formula	space group	theory	theoretical band gap with SOC [eV]	ρ_calc [g/cm3]	energy relative to competing phases [meV per atom]
Y17Fe6SbO36	No. 1	r²SCANh	2.44	5.28	39